Computed values

We ran PBE+U on MnZn3Fe8O16 in P-4m2 and found that its largest atomic spin magnetic moment is 4.470 μ_B.

We ran GGA-PBE on Ba2MnSnO6 in P-3m1 (-0.5% strain applied along the [0001] axis) and found that its largest atomic spin magnetic moment is 2.757 μ_B, its energy difference ΔE with respect to the unstrained lattice is 0.310 meV/atom and its applied uniaxial stress (σ > 0 for tension) is -1.030 GPa.

When a two-dimensional structure of WVS2Te2 (biaxially strained in plane by +3%) is calculated with r2SCAN meta-GGA, the largest atomic spin magnetic moment is 0.863 μ_B.

We ran revPBE on BaMnPBi in I4/mmm and found that its largest atomic spin magnetic moment is 3.276 μ_B.

When Na2V6O13 in C2/m is calculated with PBE+U, the largest atomic spin magnetic moment is 1.160 μ_B.

Measurements on BiFeO3 (R3c) find an ordered moment of 3.8 μB (for Fe, approximate). We ran rSCAN on bismuth ferrite (BiFeO3) in P4mm and found that its largest atomic spin magnetic moment is 3.927 μ_B.

We ran GGA-PBE on SrCaMn2O6 in P4/mmm (remark: not the ground state) and found that its largest atomic spin magnetic moment is 2.874 μ_B.

We ran GGA-PBE on Sc2CoSiN4 in P-6m2 and found that its largest atomic spin magnetic moment is 1.248 μ_B.